Calculated properties

r2SCAN+rVV10 predicts that ordered TiSSe$_{0.5}$Te$_{0.5}$ (P3m1, trigonal) (remark: without LO-TO splitting) has a top zone-centre optical mode of 370 cm^-1.

GGA-PBEsol gives Cs$_2$Ag$_2$TiTe$_4$ (C222, orthorhombic) (remark: without LO-TO splitting) a top zone-centre optical mode of 275 cm^-1.

r²SCAN predicts that InAu$_2$Sb (R$\bar{3}$m, rhombohedral) (+0.8% uniaxial strain along [1-100]) (remark: without LO-TO splitting) has a top zone-centre optical mode of 118 cm^-1.

r²SCAN gives TaCo$_3$ (I4/mmm, tetragonal) (remark: without LO-TO splitting) a top zone-centre optical mode of 260 cm^-1.

SG4 predicts that MgZr$_2$Ga (P4/mmm, tetragonal) (remark: without LO-TO splitting) has a top zone-centre optical mode of 312 cm^-1.

HSE predicts that Hf$_4$BN$_3$ (Pm$\bar{3}$m, cubic) (remark: without LO-TO splitting) has a top zone-centre optical mode of 639 cm^-1.

HSE gives CuNb$_2$Sb$_3$ (P$\bar{4}$m2, tetragonal) (remark: without LO-TO splitting) a top zone-centre optical mode of 229 cm^-1.

r²SCAN gives Pd$_2$CuIn (P4/mmm, tetragonal) (remark: without LO-TO splitting) a top zone-centre optical mode of 205 cm^-1.